With DFT-r2SCAN, we obtain for the (10-10) surface of W2Fe3P [P63/mmc] (12.3 Å film) a computed band-gap energy of 0.0 eV.
With HSE12, we obtain for the (001) surface of Nb4GeSe8 [F-43m] (5.2 Å film) a computed band-gap energy of 0.4 eV.
Calculations on PtAg2Hg2Cu3 [Pmmm] with DFT-r2SCAN yield a computed band-gap energy of 0.0 eV.
With DFT-HSE06, we obtain for Ga$_{2}$AlAs$_{2}$Sb [Imm2] a computed band-gap energy of 1.1 eV.
Calculations on AlGa$_{4}$P$_{2}$As$_{3}$ [Cm] with r²SCAN+D3(BJ) yield a computed band-gap energy of 1.6 eV.
With r²SCAN+D3(BJ), we obtain for YHBrI [P$\bar{3}$m1] a computed band-gap energy of 3.5 eV.
With r²SCAN+SOC, we obtain for VMnAl$_{2}$ [F$\bar{4}$3m] a computed band-gap energy of 0.3 eV.
With DFT-HSE06, we obtain for a (100)-oriented surface of Ga$_{4}$AlP$_{4}$As [I$\bar{4}$m2] (3.9 Å thick layer) a computed band-gap energy of 2.7 eV.
Calculations on Ni$_{2}$AgSn [Ama2] with DFT-r2SCAN yield a computed band-gap energy of 0.0 eV.
Calculations on the (0001) surface of Pt2ZnGe2 [P-3m1] (10.3 Å film) with HISS yield a computed band-gap energy of 0.0 eV.
With DFT-HSE06, we obtain for a (010)-oriented surface of V$_{11}$Cr [Cmmm] (12.5 Å thick layer) a computed band-gap energy of 0.0 eV.
With HISS, we obtain for the (001) surface of Ca3InN3 [Cmcm] (7.5 Å film) a computed band-gap energy of 1.6 eV.